Calculated properties

substitutional fluorine impurity (F_O) in low-density (5.24 g cm⁻³) amorphous InGaZnO₄, charge +1, as a fluoride ion, with F bonded to Ga at 1.88 Å, Ga at 1.98 Å, Zn at 2.49 Å
functional: DFT (r2SCAN)
remark: a learned potential made the glass
wavenumber of the highest harmonic normal mode of the defect in a frozen host: 440 cm-1
Bader charge of that F: -0.78 e

AlBr₃/Al₃Ti(110) (Al-terminated)
functional: RPBE//rev-vdW-DF2
remark: the same calculation in rev-vdW-DF2 missed its lab check
surface binding energy of the adsorbate, E_b (negative if bound): -1.28 eV
energy of formation from Al(s), HBr(g) and H₂(g): -4.19 eV

SOCl₂ on an amorphous HfO₂ film surface with [OH] = 6.7 nm⁻², coverage 0.84 per nm², reacted: split into SO2Cl (with O from the surface, on Hf) and Cl (on Hf), 1 S-Cl bond opened
functional: rev-vdW-DF2//r2SCAN+rVV10
remark: not checked against measurements; one small patch, and a learned potential made the glass; other products may be lower
E_ads for reactive adsorption from the gas phase (negative if exothermic): -1.59 eV

amorphous In-Ga-Zn oxide (In:Ga:Zn = 1:1:2), O atom (of a hydroxyl; neighbours Ga at 2.04 Å (which has 5 O), Zn at 2.12 Å (4 O), Zn at 2.16 Å (4 O); H at 0.969 Å; 0.97 Å from the defect) at interstitial H (charge -1; as a hydroxyl; nearest metals Ga at 2.3 Å, Zn at 2.4 Å, Zn at 2.5 Å, Zn at 2.5 Å and In at 3.1 Å)
functional: DFT (r2SCAN)
remark: not checked against measurements; a learned potential made the glass; it may ionize in a larger cell; metals trap two of the electrons, and in HSE06 such forms are almost never as stable as charge +1; without the cell's charged background, about 0.2 eV higher per unit of positive charge; with the core hole its sign may differ
O 1s binding energy shift without final-state effects, relative to the O average in the defect-free film: 1.25 eV
initial-state O 1s core-level shift (CLS) from the same atom's binding energy in the pristine structure: 1.92 eV

gas-phase reaction In(SiMe3)3 → In(SiMe3)2 + SiMe3
functional: a collision-limit estimate on PBE0-D3(BJ)
remark: not checked against measurements
log10 k_∞ (s⁻¹), upper bound, 200 °C: -7.3
log10 k_∞ (s⁻¹), upper bound, 300 °C: -2.6
log10 k_∞ (s⁻¹), upper bound, 400 °C: 0.7

clean Mo(110), MoCl5 adsorbed on a full inhibitor layer of CF3COOH (bound by CF3COOH → C2OF3* + O* + ½ H2; 3.9 per nm²), 1.54 nm² cell
functional: transition-state theory on optB88-vdW//r2SCAN+rVV10
remark: not checked against measurements; with estimated vibrations
Arrhenius desorption activation energy of the intact molecule at 400 °C: 0.68 eV
log10 k_des (k_des in s⁻¹) for desorption of the intact molecule at 250 °C: 10.2
log10 k_des (k_des in s⁻¹) for desorption of the intact molecule at 400 °C: 11.7
log10 k_des (k_des in s⁻¹) for desorption of the intact molecule at 550 °C: 12.7

Hf₀.₅Zr₀.₅O₂:Ti (Pca2₁, Ti on 6.25% of cation sites), clamped to the polar phase's (001) plane at +2% biaxial strain, in its own lowest orientation, one quasi-random Hf15Zr15Ti2O64 cell
functional: DFT (PBEsol)
remark: not checked against measurements
computed band gap (counting any defect levels): 3.06 eV

gas-phase reaction MoO2(NH2)2 → MoO2(NH2) + NH2
functional: a collision-limit estimate on PBE0-D3(BJ)
remark: not checked against measurements
log10 k_∞ (s⁻¹), upper bound, 200 °C: -21.7
log10 k_∞ (s⁻¹), upper bound, 300 °C: -14.7
log10 k_∞ (s⁻¹), upper bound, 400 °C: -9.8

hexagonal gallium mononitride, vacancy–Sn defect pair (v_Ga–Sn_Ga), net spin 1 μB at charge -1 and 0 μB at charge -2
functional: DFT (r2SCAN)
remark: such energies were too low in their lab check
photon energy of vertical emission on electron capture at charge -1, if radiative: 0.42 eV
vertical electron photoionization energy of the defect in charge state -2: 1.31 eV
vertical emission energy for radiative capture of a hole by the defect in charge state -2: 1.06 eV
vertical photoionization energy for hole emission from charge state -1: 1.95 eV

H-passivated Si(100)-2×1 with each dimer atom bonded to one H, reaction BCl3 → BCl2* + Cl*, 1.18 nm² cell
functional: r2SCAN+rVV10
B–Si separation at the saddle point for the bond that forms: 2.94 Å
Cl–Si separation at the saddle point for the bond that forms: 2.18 Å
transition-state distance of the cleaved Si-Si bond: 2.79 Å
lower bound on the saddle-point imaginary frequency: 171 cm-1

polycrystalline CsCl-type RhAl line with an insulating liner 2 nm thick, trench twice as deep as wide, 295 K, diffuse walls, grains as long as the conductor is wide
functional: LAK + a Boltzmann-Landauer line model
remark: not checked against measurements; some of the line model's inputs missed their lab checks; the grain boundaries' resistance may not be converged
resistance per length, 10 nm wide trench: 9280 Ω/μm
resistance per length, 15 nm wide trench: 1880 Ω/μm
resistance per length, 20 nm wide trench: 686 Ω/μm
resistance per length, 50 nm wide trench: 39.4 Ω/μm

amorphous SiO₂ with 4.1 OH/nm², band of the bend of OH bonded to Hf and Si (mixed with the torsion of OH bonded to Si; the lower in wavenumber of 2 such; one mode per cell) at the reacting site before the step O-H* + (O)2HfCl2* → (O)3HfCl* + HCl (earlier: HfCl4 binds at O-H and loses Cl as HCl, then the grafted group loses Cl as HCl to another O-H), 1.5 nm² cell
functional: r2SCAN+rVV10
remark: not checked against measurements; one small patch, and a learned potential made the glass; less sure, as it couples to atoms that were held
I_IR per cell (E ⊥ surface): 19 km/mol

amorphous InGaZnO_x (In/Ga/Zn molar ratio 2/1/1), Ga atom (bonded to 4 O; 3.45 Å from the defect) at interstitial H (charge -1; as a hydroxyl; nearest metals In at 2.8 Å, In at 2.8 Å, In at 2.9 Å, In at 3.0 Å and In at 3.1 Å)
functional: LAK on r2SCAN geometries
remark: such values missed their lab check; a learned potential made the glass; it may ionize in a larger cell; metals trap two of the electrons, and in HSE06 such forms are almost never as stable as charge +1; includes a lasting rearrangement of the glass
C_Q(⁷¹Ga): 25.2 MHz

V_O centre in the near-interface region of Al₂O₃ on cation-terminated In₀.₅Ga₀.₅As(001), 0.1 Å into the In0.5Ga0.5As from interface 1, the upper cation-terminated (001) face of In0.5Ga0.5As against Al2O3, total charge 0, reaction: the O vacancy + H2 → 2 H on its cations
functional: DFT (r2SCAN)
remark: one path at one site in one model; an end point may not be fully relaxed; the path dips below its end; only H's modes are counted; not checked against measurements
vibrational zero-point term in the forward activation barrier for ¹H: -0.028 eV
zero-point vibrational energy (ZPVE) correction to the forward barrier height, deuterium case: -0.020 eV
zero-point energy correction to the reverse barrier for hydrogen: -0.068 eV
zero-point contribution to the barrier of the back reaction with deuterium: -0.048 eV
ΔZPE of reaction for H: 0.040 eV
ZPE correction to the reaction energy (D): 0.029 eV

the reaction SiI3OCH(CH3)2* → CH3CH(CH3)O* + SiI3* on Si-terminated C54-TiSi2(111)
functional: harmonic transition-state theory on rev-vdW-DF2
remark: this method missed its lab check on barriers; only an estimate, as no saddle converged
lg(k_fwd/s⁻¹) at 200 °C: 6.7
lg(k_fwd/s⁻¹) at 300 °C: 7.7
lg(k_fwd/s⁻¹) at 400 °C: 8.5
log10 of the site-normalized backward rate constant in s⁻¹ at unit coverages, 300 °C: 0.5
log10 of the fraction of gas-phase collisions with the surface that lead to reaction at 300 °C: -3.6

surface reaction SiHCl_ads → SiCl_ads + H_ads on single-crystal Rh(211)
functional: optB88-vdW//rev-vdW-DF2
remark: the same calculation in rev-vdW-DF2 missed its lab check
energy barrier for the surface reaction from the adsorbed initial state: 0.11 eV

a-InGaZnO (In:Ga:Zn = 2:1:2) with one O atom replaced by N, at an O site originally bonded to Zn at 1.96 Å, In at 2.10 Å, In at 2.18 Å, In at 2.33 Å
functional: hybrid DFT (HSE06)
remark: a learned potential made the glass; not checked against measurements, and a related check on crystals missed; a single hole may be bound too weakly; one site in one model; may include the glass's own relaxation; includes a lasting rearrangement of the glass
effective electron correlation energy (U): -0.43 eV

gas-phase reaction [CaI2]2 → 2 CaI2
functional: CCSD(T)//PBE0-D3(BJ)
remark: not checked against measurements
298 K dissociation enthalpy: 197.1 kJ/mol

the gas-phase reaction Ti(OMe)4(py) → Ti(OMe)4 + pyridine, py: pyridine
functional: a collision-limit estimate on r2SCAN-D4//PBE0-D3(BJ)
remark: not checked against measurements; at the collision or kT/h limit
log10 k_∞ (s⁻¹), upper bound, 200 °C: 13.0

rock salt magnesium monoxide, Ni substituting for Mg (Ni_Mg), charge +2
functional: hybrid DFT (HSE06)
Ni-O bond length (6 nearest O atoms): 1.92 Å
k_stretch(Ni–O) for the 6 nearest O atoms: 5.8 eV/Å²

O⁺ fragment ion production via e⁻ + CrO₂Cl(NH₂) → CrOCl(NH₂) + O⁺ + 2e⁻ in the gas phase
functional: B2GP-PLYP-D3(BJ)//ωB97X-D3(BJ)
remark: not checked against measurements; the double hybrid and the other functionals disagree; spin-contaminated
thermochemical threshold at 0 K: 19.80 eV

zinc-blende GaAs (F-43m), interstitial N, charge -1, no free-carrier scattering
functional: PBEsol (partly with r2SCAN force constants) + T-matrix and Boltzmann transport
remark: the same calculation in r2SCAN missed its lab check on dopants that give free carriers; the defect's scattering is probably a little low; from a small supercell, whose images affect the defect strongly; rough, as it relaxed to another structure than r2SCAN's; that move may be an artifact of one k-point; rough, as its distortion may be an artifact of one k-point
κ_L at 300 K with 1 × 10¹⁷ defects/cm³: 35.8 W/(m·K)
lattice component of the thermal conductivity at 300 K with 1 × 10¹⁸ defects per cm³: 34.9 W/(m·K)
phononic thermal conductivity at 300 K with 1 × 10¹⁹ defects per cubic centimetre: 29.6 W/(m·K)
300 K lattice thermal conductivity at a defect density of 1E20 cm-3: 17.4 W/(m·K)
300 K lattice thermal conductivity at a defect density of 1E21 cm-3: 6.75 W/(m·K)

decomposition of adsorbed CHOH to adsorbed CH and adsorbed OH on the Ni(111) surface
functional: rev-vdW-DF2
TS C···O distance (bond cleavage): 1.91 Å
absolute value of the transition-state imaginary frequency, frozen slab: 427 cm-1
net adsorbate charge at the transition state from Bader analysis: -0.57 e
zero-point energy correction to the forward activation energy: -0.04 eV

TiN (100), bare, reaction HBpin → C6H12BO2* + H* (by C-H scission, on the surface's metal atoms; HBpin = pinacolborane), 1.16 nm² cell
functional: RPBE//r2SCAN+rVV10
remark: not checked against measurements
reaction energy to the adsorbed products relative to the separated reactants (annealed surface): 1.90 eV

single Mo adatom on Ag(1 ML, pseudomorphic)/W(110)
functional: r2SCAN+rVV10
remark: the clean slab's structure differs between functionals; the added element's arrangement is assumed
minimum adatom–Ag distance at the TS of the lowest-barrier hop: 2.74 Å
z_TS − z_top(clean) for the lowest-barrier hop: 2.25 Å
Bader charge in the transition state (TS) of the easiest hop: 0.37 e
magnitude of the Hirshfeld atomic spin population N↑ − N↓ of the adatom at the easiest hop's saddle point: 4.53 μ_B

substitutional N on the O site in amorphous In-Zn-O (In:Zn = 1:3), at an O site originally bonded to Zn at 1.95 Å, Zn at 2.00 Å, Zn at 2.03 Å, In at 2.05 Å, Fermi level at the conduction band minimum, against ½N2 and ½O2
functional: hybrid DFT (HSE06)
remark: a learned potential made the glass; not checked against measurements, and a related check on crystals missed; a single hole may be bound too weakly; one site in one model
E^f (q = 0): 4.86 eV

ion-pair production in the gas phase (e + SiBr₃I → SiBr₂I⁺ + Br⁻ + e)
functional: CCSD(T)//ωB97X-D3(BJ)
remark: not checked against measurements
thermochemical threshold at 0 K: 7.85 eV

gas-phase reaction BiMe2Cl → BiMe2 + Cl
functional: PBE0-D3(BJ)
remark: not checked against measurements
bond dissociation enthalpy (BDE) at 298 K: 329.4 kJ/mol
entropy of reaction at 298 K and 1 bar: 126 J/(mol K)

wurtzite Ga₀.₇₅Sc₀.₂₅N containing 12.5 at.% indium relative to total cations, stress-free, one quasi-random Ga30Sc12In6N48 cell
functional: DFT (PBEsol)
remark: not checked against measurements
a lattice parameter: 3.310 Å
lattice parameter c: 5.266 Å

antiphase boundary on (0 0 1) with displacement vector 1/2[1 -1 0] in L12 Al3Li
functional: DFT (r2SCAN)
remark: not checked against measurements
APB energy: 0.101 J/m2

non-crystalline In-Zn oxide of metal composition In:Zn = 2:1, Zn atom (bonded to 5 O; 3.44 Å from the defect) at an O vacancy holding one H (charge -1; as H on metal; the missing O was bonded to 3 In and 1 Zn; nearest metals Zn at 1.8 Å, In at 1.8 Å, In at 2.2 Å, Zn at 2.9 Å and In at 3.2 Å)
functional: LAK on r2SCAN geometries
remark: such values missed their lab check; a learned potential made the glass; it may ionize in a larger cell; metals trap two of the electrons, and in HSE06 such forms are almost never as stable as charge +1
⁶⁷Zn C_Q: 14.7 MHz

bare W(110) against amorphous Si₃N₄ having 4.3 NH₂ and 4.3 NH sites per nm², initial uptake of MoCl5 after the inhibitor butanoic acid (100 Pa; a layer with a one-molecule gap in each cell wherever it stays), precursor at 10 Pa
functional: transition-state theory on r2SCAN+rVV10 (no better than guessing on published processes)
remark: this method missed its lab check on sticking probabilities; first steps on ideal surfaces, not a film's selectivity; one patch of a glass that a learned potential made; the slab has a lower form; this approach missed its lab check on selectivity; uptake on Si3N4 is rough; uptake on W(110) is rough
log10[uptake rate on W(110) / uptake rate on Si₃N₄] at 250 °C: 9.9
log10[uptake rate on W(110) / uptake rate on Si₃N₄] at 400 °C: 8.8